Computed values

## ordered Rb0.75K0.25I [Cmmm], -3% biaxial strain in the (001) plane, other dimensions held
r²SCANh results
computed smallest direct gap: 5.115 eV

## FrYSe2 [R-3m], -1.6% uniaxial strain along [11-20]
LDA results
computed smallest direct gap: 1.767 eV